DFT results

compound  space group  system  method  result
murdochite-type Ni6MnO8  Fm-3m  gap: own, wavelength: 589, thickness: 200  r2SCAN+U with independent particles and r2SCAN+U's gap  absorption coefficient at 589 nm 0.00 per μm; limiting solar efficiency of a film 200 nm thick 5.7 %; electronic permittivity by independent particles 5.53
Fe7O4(PO4)4  P-1  gap: HSE06, wavelength: 589, thickness: 200  r2SCAN+U with independent particles and HSE06's gap  absorption coefficient at 589 nm 1.67 per μm; limiting solar efficiency of a film 200 nm thick 18.4 %; electronic permittivity by independent particles 4.20
GdAgTe2  P-421m  gap: HSE06, wavelength: 589, thickness: 500  r2SCAN with independent particles and HSE06's gap  absorption coefficient at 589 nm 3.92 per μm; limiting solar efficiency of a film 500 nm thick 20.2 %; electronic permittivity by independent particles 9.16
Fe9O10  P-1  gap: HSE06, wavelength: 589, thickness: 500  r2SCAN+U with independent particles and HSE06's gap  absorption coefficient at 589 nm 13.22 per μm; limiting solar efficiency of a film 500 nm thick 24.1 %; electronic permittivity by independent particles 5.32